Within DFT-r2SCAN, WSeBr4 in Cc is found to have a magnetization M of 0.00 μB per atom.
LiInI in No. 12 was studied in r2SCAN+rVV10, where its magnetization M equals 0.00 μB per atom.
Within DFT-r2SCAN, EuTh2B6C3 in No. 166 (remark: the magnetic order is undecided) is found to have a magnetization M of 0.00 μB per atom.
Li3MgSi2 in No. 160 was studied in DFT-r2SCAN, where its magnetization M equals 0.00 μB per atom.
CaPd6Pb in Fm-3m was studied in DFT-PBEsol, where its magnetization M equals 0.00 μB per atom.
Within DFT-r2SCAN, Ca3UO6 (tricalcium uranate) in No. 148 is found to have a magnetization M of 0.00 μB per atom.
ErMg3 in No. 225 was studied in DFT-r2SCAN (remark: 4f moments left out), where its magnetization M equals 0.00 μB per atom.
Within DFT-r2SCAN, LuCuSb2 in P4/nmm is found to have a magnetization M of 0.00 μB per atom.
Within DFT-r2SCAN, Rb2ZnO2 in Cmcm is found to have a magnetization M of 0.00 μB per atom.
Within DFT-PBEsol, Ba2PbBi2 in No. 71 is found to have a magnetization M of 0.00 μB per atom.
Within DFT-PBE, LaPd2H7 in No. 123 is found to have a magnetization M of 0.00 μB per atom.
Within DFT-r2SCAN, ordered K0.5Na0.5TaO3 in No. 160 is found to have a magnetization M of 0.00 μB per atom.
MoF3 (molybdenum trifluoride) in No. 167 was studied in DFT-HSE06, where its magnetization M equals 0.00 μB per atom.
delafossite AgCrO2 in R-3m was studied in r2SCAN+U+rVV10, where its magnetization M equals 0.00 μB per atom.
Within r2SCAN+rVV10, Ba2Au2Te in No. 166 is found to have a magnetization M of 0.00 μB per atom.
Zn3Al4Zr3N10 in No. 160 was studied in DFT-r2SCAN, where its magnetization M equals 0.00 μB per atom.
Within DFT-r2SCAN, CaPtAs in No. 194 is found to have a magnetization M of 0.00 μB per atom.
Within DFT-r2SCAN, CuNbCl6 in R3 is found to have a magnetization M of 0.00 μB per atom.
Within DFT-HSE06, Ca(OH)F in Pmn21 is found to have a magnetization M of 0.00 μB per atom.
Within r2SCAN+rVV10, Ca3Al2As4 in No. 58 is found to have a magnetization M of 0.00 μB per atom.
Within DFT-HSE06, Li2Te (lithium telluride) in No. 215 is found to have a magnetization M of 0.00 μB per atom.
MoAlSi in No. 43 was studied in DFT-r2SCAN, where its magnetization M equals 0.00 μB per atom.
K2Rh3S6 in P-31m was studied in DFT-r2SCAN, where its magnetization M equals 0.00 μB per atom.
BaCuSF in P4/nmm was studied in DFT-r2SCAN, where its magnetization M equals 0.00 μB per atom.